Calculated properties

Task: estimate the GGA-PBEsol result for a (100) film of Mg3Hf2TiN6 (about 13 Å thick (on the ordered crystal's own axes), with Mn for the outermost Mg).
Answer: work function 3.32 eV

Task: estimate the HSE06 result for a (11-20)-oriented KBiSSe surface (space group #160) (4.2 Å film).
Answer: computed band gap 2.94 eV

Q: What does r2SCAN+rVV10 give for a (100)-oriented BaAuNiSn2 surface (space group #129) (7.0 Å film)?
A: The work function is 3.54 eV.

Q: What does r²SCAN give for a (110)-oriented SrV3O8 surface (space group #12) (14.0 Å film)?
A: The net magnetic moment is 0.08 μB per atom.

Task: estimate the GGA-PBEsol result for a neutral Ta monovacancy (VTa) (site 1 of 3) in Ta3Mo3C4 (space group #99) (40-atom cell).
Answer: density of states within about 0.4 eV of the Fermi level 0.484 states/eV per atom

Q: What does r²SCAN give for InAl2NP2 (space group #44)?
A: The mean electron effective mass is 0.19 electron masses.

Q: What does HSE06 give for a (11-20) thin film of CaAuAs (about 11 Å thick (on the ordered crystal's own axes), with Bi for the outermost As)?
A: The computed band gap is 0.00 eV.

Task: estimate the HSE06 result for a Zn-for-Si substitution (ZnSi) (9-fold site) in pentatantalum trisilicide (space group #69) (1 in 12) (remark: doubtful).
Answer: substitution energy 1.28 eV

Q: What does HSE06 give for the (001) surface of PbPo (space group Fm-3m) (13.1 Å film)?
A: The mean distance to the nearest neighbour is 3.116 Å, the distance between the film's outermost nuclei is 10.26 Å and the shortest distance between two atoms is 3.103 Å.

Task: estimate the HSE06 result for PbTa2V2O11 (space group R-3m).
Answer: onset of strong absorption (10 per μm) 4.820 eV, reflectance at 589 nm 12.18 %, refractive index at 589 nm 2.072, extinction coefficient at 589 nm 0.000, refractive index at 193 nm 2.412 and extinction coefficient at 193 nm 1.266

Task: estimate the r²SCAN result for a (100)-oriented LaNiGa3 surface (space group #119) (6.3 Å film).
Answer: surface energy 1.13 J/m²

Task: estimate the r²SCAN result for a Mg-for-Ti substitution (MgTi) (site 2 of 4) in Ti5NbC3 (space group #12) (1 in 20).
Answer: substitution energy 2.11 eV

Task: estimate the HSE06 result for ScHOSe (space group #11).
Answer: computed band gap 2.33 eV

Q: What does revTPSS give for TiSnO4 (space group #109) (remark: doubtful: it includes the strain energy of another functional's geometry)?
A: The energy of mixing from SnO2 and TiO2 in the P42/mnm structure is 40.91 meV/atom.

Q: What does LDA give for a (010) film of Ca2MnO4 (about 14 Å thick (on the ordered crystal's own axes), with Pb for the outermost Ca)?
A: The net magnetic moment is 0.43 μB per atom.

Q: What does r²SCAN give for neutral C in an interstitial position (C_i) in ZrCo4Pd (space group #216) (24-atom cell, from the pure elements)?
A: The formation energy is 1.68 eV.

Q: What does r²SCAN give for MoRuGe (space group P-6m2)?
A: The lattice constant a is 4.230 Å, the lattice constant c is 2.805 Å, the density is 10.30 g/cm³, the mean distance to the nearest neighbour is 2.563 Å and the shortest distance between two atoms is 2.442 Å.

Task: estimate the r2SCAN+SOC result for the (100) surface of MoRh4Pt4 (space group I4/mmm) (12.2 Å film).
Answer: computed band gap 0.00 eV

Task: estimate the TM result for a neutral Cu vacancy (7-fold site) in MgCuAs (space group P3m1) (54-atom cell, from the pure elements) (remark: doubtful: it includes the strain energy of another functional's geometry).
Answer: formation energy -0.57 eV

Task: estimate the LDA result for ScSbSe3 (space group #160).
Answer: volume 24.0 Å³ per atom

Q: What does GGA-PBEsol give for Ge3PO4F3 (space group #1)?
A: The static dielectric constant is 12.5.

Task: estimate the r²SCAN result for V5InB2 (space group #71).
Answer: density 6.328 g/cm³, mean distance to the nearest neighbour 2.227 Å, lattice constant a 3.245 Å, lattice constant b 5.619 Å, lattice constant c 11.26 Å and mean distance from B to its 7 nearest neighbours 2.179 Å

Task: estimate the r2SCAN+rVV10 result for TiRhAs (space group P31m).
Answer: density of states within about 0.4 eV of the Fermi level 0.666 states/eV per atom

Q: What does r2SCAN+rVV10 give for As2OS2 (space group #1)?
A: The hole mass (harmonic mean over directions) is 0.503 m_e.

Task: estimate the r²SCAN result for a (110) film of CrRuIrGa (about 10 Å thick) (remark: not the ground state).
Answer: computed band gap 0.00 eV

Task: estimate the HSE06 result for a Cd-for-In substitution (CdIn) in TlSe-type InGaTe2 (1 in 8).
Answer: substitution energy 0.71 eV

Q: What does r²SCAN give for ScZn3AlO6 (space group #160)?
A: The lattice constant a is 3.215 Å and the lattice constant c is 41.12 Å.

Task: estimate the GGA-PBEsol result for Na2ZnSnS4 (space group #121).
Answer: mean electron effective mass 0.25 electron masses

Q: What does GGA-PBEsol give for the (110) surface of Cd2Mn3O8 (space group C2/m) (5.0 Å film) (remark: not the ground state)?
A: The ionization potential is 5.16 eV.

Q: What does r2SCAN+SOC give for Zr3Se2 (space group #139)?
A: The density of states within about 0.4 eV of the Fermi level is 0.417 states/eV per atom.

Q: What does GGA-PBEsol give for a neutral Sr vacancy (next to 4 Ga and 3 Zn) in Sr4Zn3Ga (space group Pmm2) (32-atom cell)?
A: The density of states within about 0.4 eV of the Fermi level is 0.826 states/eV per atom.

Q: What does r2SCAN+SOC give for a (111)-oriented Y6Al2C surface (space group #225) (16.6 Å film) (remark: doubtful: it includes the strain energy of another functional's geometry)?
A: The surface energy is 1.07 J/m².